Computed values

1. BeGeN$_{2}$ (I$\bar{4}$2d, no. 122): GGA-PBEsol directionally averaged hole effective mass (harmonic mean) 0.544 m_0, Voigt–Reuss–Hill shear modulus 145.6 GPa, Young's modulus (Voigt–Reuss–Hill average) 352.4 GPa, C11 319.4 GPa, C12 141.0 GPa
2. Y2Sc6N (Fm-3m): GGA-PBEsol mean atomic volume 22.7 Å^3/atom
3. Y3PdAg2 (P-3m1): PET-OMAD-S (machine-learned potential) mean atomic volume 22.1 Å^3/atom
4. Ba$_{2}$SiAl (R3m, no. 160): HSE min. optical phonon freq. at Γ (imag. as negative) -68.55 1/cm
5. Ba$_{2}$LaAuO$_{6}$ (Fm$\bar{3}$m, no. 225): GGA-PBEsol min. optical phonon freq. at Γ (imag. as negative) -85.02 1/cm, ⟨ε$_{∞}$⟩ 6.036, n$_{∞}$ (orientational average) 2.457, n$_{e}$ − n$_{o}$ 0.000
6. Rb$_{2}$SrSnTe$_{4}$ (I$\bar{4}$2m, no. 121): HSE12s calculated band gap E$_{g}$ 2.00 eV
7. LaAl3 (Pm-3m): HSE calculated band gap E$_{g}$ 0.00 eV
8. La$_{3}$YO$_{8}$ (Cm, no. 8): MACE-MPA-0 (machine-learned potential) mean atomic volume 15.1 Å^3/atom
9. AgCuCdSiTe4 (I-4), -1% biaxial strain in the (110) plane: SevenNet-l3i5 (machine-learned potential) strain energy E$_{s}$ 1.229 meV/atom, mean in-plane stress σ$_{∥}$ (positive = tensile) -0.642 GPa
10. ZrTiNi$_{2}$Ge$_{4}$ (P4mm, no. 99), under 15 GPa: r²SCAN volume change -8.959 %
11. BaMgNa$_{2}$V$_{2}$O$_{8}$ (P$\bar{3}$, no. 147): HSE calculated lowest direct band-gap energy E$_{dir}$ 5.725 eV
12. VAu$_{4}$ (I4/mmm, no. 139): GGA-PBEsol bulk modulus B$_{0}$ 182 GPa
13. Rb$_{2}$AuCuSe$_{2}$ (C2/m, no. 12), uniaxially strained by +2% along [100], zero transverse strain: MGGAC calculated band gap E$_{g}$ 1.94 eV
14. Sr$_{2}$PdPtAs$_{2}$ (Pc, no. 7): GGA-PBEsol min. optical phonon freq. at Γ (imag. as negative) 64.33 1/cm
15. RhTeS$_{2}$ (C2/m, no. 12), (001) in-plane biaxial strain of +1.6%: PET-OMat-S (machine-learned potential) (remark: without LO-TO splitting) ω$_{max}$(Γ) 330 1/cm
16. FrCsPb$_{2}$F$_{6}$ (Fm$\bar{3}$m, no. 225): r²SCAN (remark: without LO-TO splitting) ω$_{max}$(Γ) 426 1/cm
17. VAg (P4/nmm, no. 129): vdW-DF N(E) within ~0.2 eV of E$_{F}$ 0.929 states/eV per atom
18. Cs$_{2}$TeBr$_{4}$I$_{2}$ (I4/mmm, no. 139): r²SCAN directionally averaged hole effective mass (harmonic mean) 1.131 m_0
19. Al$_{3}$NPAs (Imm2, no. 44): HSE calculated band gap E$_{g}$ 1.21 eV
20. Cd$_{2}$GeSe$_{4}$ (I$\bar{4}$2m, no. 121): r²SCAN mean atomic volume 28.7 Å^3/atom
21. BaSrCrTaO6 (F-43m), at 2 GPa: mBJ (remark: not the ground state) maximum site-projected spin moment 2.696 μ_B
22. Pt$_{5}$Se$_{6}$Te$_{4}$ (P3m1, no. 156): rVV10 bulk modulus B$_{0}$ 59 GPa
23. ZrNbGe$_{2}$Sb$_{2}$ (P4mm, no. 99), (001) in-plane biaxial strain of -2%: r2SCAN+D3(BJ) mean atomic volume 19.2 Å^3/atom
24. TaNb$_{2}$Mo$_{3}$Al$_{2}$ (C2, no. 5): N12 N(E) within ~0.2 eV of E$_{F}$ 0.958 states/eV per atom
25. Pb$_{5}$ZnSe$_{6}$ (C2/m, no. 12): HSE (remark: doubtful) directionally averaged hole effective mass (harmonic mean) 0.325 m_0
26. HfIrPtNi (Pmmm, no. 47): MACE-MPA-0 (machine-learned potential) min. optical phonon freq. at Γ (imag. as negative) 115.0 1/cm
27. K$_{4}$SSe (R$\bar{3}$m, no. 166): r²SCAN E$_{f}$ -1.28 eV/atom
28. B$_{4}$As$_{3}$P (P$\bar{4}$3m, no. 215): PET-OMat-S (machine-learned potential) bulk modulus B$_{0}$ 134 GPa
29. YLuH4 (P4/nmm), 2 + 2 superlattice: optB88-vdW E$_{f}$ -0.76 eV/atom
30. PbSiTeO$_{6}$ (P312, no. 149): LDA ⟨ε$_{∞}$⟩ 4.246, n$_{∞}$ (orientational average) 2.061, n$_{e}$ − n$_{o}$ 0.004
31. Cd$_{2}$HgZnSe$_{3}$S (Pmm2, no. 25), (001) in-plane biaxial strain of +1.2%: r²SCAN min. optical phonon freq. at Γ (imag. as negative) 25.28 1/cm
32. MgSc$_{3}$Ag$_{2}$ (P4/mmm, no. 123), at the lattice parameters of MgSc$_{3}$Pd$_{2}$: HSE (remark: without LO-TO splitting) ω$_{max}$(Γ) 293 1/cm